According to PW6B95-D3(BJ)//ωB97X-D3(BJ), gaseous Pt(HCOO)F5 (remark: the singlet is spin-contaminated, so the true gap may be twice this; strong spin-orbit coupling is left out) has an E_S − E_T of 5.3 kJ mol⁻¹.
According to PW6B95-D3(BJ)//ωB97X-V, gaseous Re(C2H5)Cl4 (remark: the singlet is spin-contaminated, so the true gap may be twice this; strong spin-orbit coupling is left out) has an E_S − E_T of 28.2 kJ mol⁻¹.
At the PBE0-D3(BJ)//ωB97X-D3(BJ) level, gaseous CuO(acac) (acac: acetylacetonate) (remark: the singlet is spin-contaminated, so the true gap may be twice this) shows an E_S − E_T of 19.9 kJ mol⁻¹.
According to ωB97M-V//ωB97X-D3(BJ), gaseous Ru(SiHCl2)Cl3 has an E_S − E_T of 3.1 kJ mol⁻¹.
According to r2SCAN-D4//ωB97X-D3(BJ), gaseous Ni(CH3N(CH3)NH)(tmeda)Cl (tmeda: tetramethylethylenediamine) (remark: a ground state's spin is unsure) has an E_S − E_T of -12.5 kJ mol⁻¹.
According to ωB97M-V//ωB97X-D3(BJ), gaseous Pt(OH)F5 (remark: the singlet is spin-contaminated, so the true gap may be twice this; strong spin-orbit coupling is left out) has an E_S − E_T of 9.3 kJ mol⁻¹.
According to r2SCAN-D4//ωB97X-D3(BJ), gaseous IrO(hfac)(CO) (hfac: hexafluoroacetylacetonate) (remark: the singlet is spin-contaminated, so the true gap may be twice this; strong spin-orbit coupling is left out) has an E_S − E_T of 27.3 kJ mol⁻¹.
According to r2SCAN-D4//ωB97X-D3(BJ), gaseous Mo(SiH3O)(acac)2(OH) (acac: acetylacetonate) (remark: the singlet is spin-contaminated, so the true gap may be twice this) has an E_S − E_T of 36.8 kJ mol⁻¹.